First-principles data

Formula	Symmetry	Theory	Result
CH4LiN3	P21/c	r2SCAN+rVV10	pressure derivative of the band gap 136 meV/GPa; computed derivative of the band gap with respect to ln V -4.43 eV; computed change in the smallest direct energy gap per unit volumetric strain -4.87 eV; bulk modulus 32.6 GPa
CaAu$_{3}$Ga$_{2}$	No. 12	r²SCAN	density of states at the Fermi level 0.31 per eV per atom
Li2ThAs2	P-3m1	r2SCAN shifted to the HSE06 gap	zero-frequency electronic refractive index 3.16; high-frequency dielectric constant 9.96; n at 589 nm 4.24; Δn (long-wavelength limit) 0.346; double refraction for 589 nm light 0.725; energy at which direct absorption first reaches 1 per micrometre 1.84 eV
LaRuSn	No. 62	r²SCAN	(ρλ)_max (worst transport axis) 34.2 ×10⁻¹⁶ Ω m²
Mg$_{4}$HgS$_{5}$	No. 160	GW (G0W0@r2SCAN)	computed smallest direct band-gap energy E$_{g}$,dir 2.69 eV; VBM quasiparticle weight Z 0.76; spectral weight of the quasiparticle peak at the CBM 0.80; computed E$_{gap}$ with SO coupling 2.66 eV; computed smallest direct gap including spin–orbit coupling (SOC) 2.66 eV
Sr$_{3}$Zn$_{2}$In$_{2}$Ge$_{4}$	No. 164	r²SCAN	Drude plasma energy ħΩ_p 0.98 eV; r.m.s. Fermi speed 4.07 ×10⁵ m/s; interconnect figure of merit ρλ 248 ×10⁻¹⁶ Ω m²; smallest principal plasma frequency 0.51 eV; maximum plasma frequency 1.14 eV; product of bulk resistivity and mean free path (ρ$_{0λ}$) along the optimal axis 198 ×10⁻¹⁶ Ω m²
GaNb$_{4}$Te$_{6}$Se$_{2}$	No. 44	r2SCAN+rVV10	m$_{h}$* along b 1.2 m_e; c-axis hole effective mass 3.9 m_e; hole mass along the a-axis 4.4 m_e
Cs2IrAgH6	P-3m1	r²SCAN	convex hull distance ΔE$_{hull}$ 7 meV per atom; cohesion energy 2.88 eV/atom; volumetric mass density 5.24 g/cm³; formation energy E$_{f}$ calculated with spin–orbit coupling (SOC) -0.346 eV/atom
Mn$_{2}$Ru	No. 227	r²SCAN	logarithmic volume derivative of the magnetic moment 1.57; bulk modulus 117 GPa
TmPt$_{2}$Sn	No. 194	r²SCAN	CIE 1976 lightness 73; CIELAB a* (+ red, − green) 6; color parameter b* 15; chroma in the CIE L*a*b* colour space 16
ThPu$_{2}$Se$_{3}$	No. 12	r2SCAN+rVV10	enthalpy of formation -1.9 eV/atom
C$_{14}$H$_{10}$N$_{2}$OS	No. 7	r2SCAN+rVV10	enthalpy of formation 0.0 eV/atom
Rh$_{4}$Zn$_{3}$Sn	No. 166	r²SCAN	interband imaginary permittivity ε″ at 0.5 eV 20; interband imaginary permittivity ε″ at 0.75 eV 15; interband imaginary permittivity ε″ at 1 eV 16; interband imaginary permittivity ε″ at 1.25 eV 19; interband imaginary permittivity ε″ at 1.5 eV 19; interband imaginary permittivity ε″ at 2 eV 19
Hf$_{4}$ZrZn	No. 123	r²SCAN	CIE 1976 lightness 77; CIELAB a* (+ red, − green) 0.00; color parameter b* 3; chroma in the CIE L*a*b* colour space 3
BiNiTaO$_{6}$	No. 102	r2SCAN+U	average Bi Bader charge 2.67 e; average Ni Bader charge 1.41 e; average Ta Bader charge 3.06 e; average O Bader charge -1.19 e
PtCaH3	C2/c	r²SCAN	enthalpy of formation -0.7 eV/atom
La4BiAs2P	P2/m	r2SCAN+rVV10	E$_{F}$-referenced center of mass of the occupied P 3p partial DOS -1.67 eV
BiZn$_{2}$ScO$_{6}$	No. 146	HSE06	computed smallest direct band-gap energy E$_{g}$,dir 2.92 eV; computed E$_{gap}$ with SO coupling 2.95 eV; computed smallest direct gap including spin–orbit coupling (SOC) 2.95 eV
K$_{2}$CaNpTe$_{4}$	No. 10	r2SCAN+rVV10	centroid of the occupied Te 5s PDOS (E$_{VBM}$ = 0) -9.72 eV; number of electrons in occupied 5p states per Te atom 4.9; centroid of the occupied Te 5p PDOS (E$_{VBM}$ = 0) -1.27 eV
CsMnI$_{2}$Cl	No. 123	r2SCAN+U+rVV10	conduction-band effective mass 0.30 m_e
Ca$_{2}$Ni$_{4}$GeSb$_{3}$	No. 115	r²SCAN	number of electrons in occupied 3d states per Ni atom 9.0; E$_{F}$-referenced center of mass of the occupied Ni 3d partial DOS -1.93 eV; number of electrons in occupied 4s states per Ge atom 1.6; E$_{F}$-referenced center of mass of the occupied Ge 4s partial DOS -8.64 eV; number of electrons in occupied 4p states per Ge atom 3.2; E$_{F}$-referenced center of mass of the occupied Ge 4p partial DOS -3.43 eV
NH$_{4}$AgWS$_{4}$	No. 82	HSE06	computed VBM–CBM gap 2.5 eV
Ni5InTe	P4/mmm	r²SCAN	interband imaginary permittivity ε″ at 0.5 eV 82; interband imaginary permittivity ε″ at 0.75 eV 70; interband imaginary permittivity ε″ at 1 eV 68; interband imaginary permittivity ε″ at 1.25 eV 41; interband imaginary permittivity ε″ at 1.5 eV 27; interband imaginary permittivity ε″ at 2 eV 15
PtAsBr	No. 131	HSE06	computed VBM–CBM gap 0.0 eV